First-principles data

We ran r²SCAN ΔSCF on HSE06 geometries on an O atom (bonded to 3 Al at 1.79 to 1.89 Å; 7.6 Å from the defect's centre; 2.8 Å into the amorphous Al2O3 from the interface) at interstitial H (charge -1; 2.3 Å into the amorphous HfO2 from the interface) in a stack of a-HfO2-coated a-Al2O3 (remark: atoms' shifts narrowly missed their lab check; one small model of the interface) and found that its O 1s core-level shift relative to the same atom in the defect-free structure is -0.12 eV.